Calculated properties

r2SCAN+U run on Fe₂IrO₆ (P4₂/mnm) finished: B/G ratio = 2.35, longitudinal wave speed c_L = 6.65 km s⁻¹, S-wave velocity V_S = 3.46 km s⁻¹, average speed of sound = 3.87 km s⁻¹, θ_D = 527 K, amorphous limit of the lattice thermal conductivity = 1.6 W m⁻¹ K⁻¹
r²SCAN run on Mg₃Pd₂ (R-3) finished: Re(ε) at 633 nm = -14, optical dielectric constant (imaginary part, 633 nm) = 10
r²SCAN run on Ca2P6O17 (P21) finished: theoretical density = 2.37 g/cm3
r2SCAN+rVV10 run on CdCl₂Cs₂I₂ (I4/mmm) finished: electron effective mass in the ab plane = 0.47 m_0, electron effective mass m_e* along the c direction = 0.46 m_0
r²SCAN run on La₃SrZn₄ (P4/mmm) finished: interband contribution to ε_2 at 3 eV = 6.4, interband contribution to ε_2 at 5 eV = 4.8
r²SCAN run on Am₂Be₂O₇Si (P-42₁m) finished: V_zz(Be) = -0.43 ×10²¹ V/m², electric field gradient asymmetry η at the beryllium nucleus = 0.64, magnitude of the Be quadrupole coupling constant = 0.544 MHz, frequency of the uppermost Be NQR line = 0.290 MHz, V_zz(Si) = 1.00 ×10²¹ V/m², electric field gradient asymmetry η at the silicon nucleus = 0.00
r2SCAN+U shifted to the HSE06 gap run on F₇HgNa₂Ni (Imma) finished: RI (long-wavelength limit) = 1.58, ε_inf = 2.50, refractive index at 589 nm = 1.61, long-wavelength birefringence = 0.090, birefringence Δn at 589 nm = 0.101, V-number = 27
r2SCAN+U+rVV10 run on CrI₆K₂Tl (R-3) finished: mean atoms-in-molecules (AIM) charge on K = 0.86 e, mean atoms-in-molecules (AIM) charge on Tl = 0.60 e, mean atoms-in-molecules (AIM) charge on Cr = 1.27 e, mean atoms-in-molecules (AIM) charge on I = -0.60 e